{"formula": "Y2TeO6", "sg": "P212121", "case": "(120) surface, slab: large", "xc": "the study of adsorption in HSE06 (starting from r2SCAN's structures)", "adsorption energy of OH by HSE06 [eV]": 0.52}
{"formula": "(110)-oriented cubic Re25Cd4 surface", "sg": "I-43m", "xc": "r²SCAN", "surface energy [J/m2]": 2.85}
{"formula": "tetragonal Sc6Ni2Pd5Al16", "sg": "I4/mmm", "xc": "r²SCAN", "shear modulus [GPa]": 70, "Young's modulus [GPa]": 177}
{"formula": "monoclinic NaAgAl2O4", "sg": "Pc", "xc": "HSE", "volume [Å³/atom]": 12.6}